crystal	symmetry	case	method	remark	substitution energy E_sub [eV]
molybdenum mononitride (MoN)	P6₃/mmc, no. 194	Nb_{Mo} defect (site 1 of 2), 1 in 16	r2SCAN+SOC	doubtful: it includes the strain energy of another functional's geometry	-1.8
RuCu₂Al₆	P3̄m1, no. 164	Mn_{Cu} defect, 1 in 8	revTPSS	doubtful: it includes the strain energy of another functional's geometry	1.0
ordered Sn₀.₃₇₅Si₀.₁₂₅Ge₀.₅	P4̄3m, no. 215	Sb_{Si} defect, 1 in 4	DFT (r2SCAN)	doubtful: it includes the strain energy of another functional's geometry	0.5
ordered W₀.₅Mo₀.₅S₀.₅Se₁.₅	Cm, no. 8	Sb_{S} defect (next to 1 Mo and 2 W), 1 in 4	rev-vdW-DF2	doubtful: it includes the strain energy of another functional's geometry	3.0
Ga4TeSe3	P3m1	Cl substituting for Se (site 2 of 3), 1 in 12	MACE-MPA-0+D3(BJ) (machine-learned potential)	-	-0.1
CaF2-type cobalt disilicide	-	Ni_{Co} defect, 1 in 8	DFT (PBEsol)	doubtful: it includes the strain energy of another functional's geometry	0.0
Sb2SSeI2	P21/m	Pb substituting for Sb (3-fold site), 1 in 8	MACE-MPA-0+D3(BJ) (machine-learned potential)	-	-0.5
rock-salt hafnium(IV) carbide	-	S_{C} defect, 1 in 27	PET-OMAD-S (machine-learned potential)	-	-1.3
VFeCoGe	F4̄3m, no. 216	Cr_{V} defect, 1 in 8	DFT (PBE)	-	0.7
CoZn3O4	Pm	Al substituting for Zn (site 3 of 3), 1 in 12	DFT (PBEsol)	-	-2.7
cobalt monoaluminide (CoAl)	R3̄m, no. 166	Ga_{Co} defect, 1 in 16	optB88-vdW	doubtful: it includes the strain energy of another functional's geometry	0.6
ordered W₀.₅Mo₀.₅Te₂	Pm, no. 6	Bi_{Te} defect (site 4 of 8), 1 in 16	PBE+D3(BJ)	-	0.9
molybdenum diboride (MoB₂)	P6₃/mmc, no. 194	N_{B} defect (site 2 of 3), 1 in 32	DFT (PBE)	-	4.3
ilmenite-type lithium metaniobate	R3̄, no. 148	Pb_{Li} defect, 1 in 8	DFT (PBEsol)	doubtful: it includes the strain energy of another functional's geometry	4.2
TaWSSe₃	P3m1, no. 156	Bi_{S} defect, 1 in 4	DFT (LDA)	doubtful: it includes the strain energy of another functional's geometry	2.7
LuAl₃	P6₃/mmc, no. 194	Cd_{Al} defect, 1 in 18	rev-vdW-DF2	doubtful: it includes the strain energy of another functional's geometry	0.5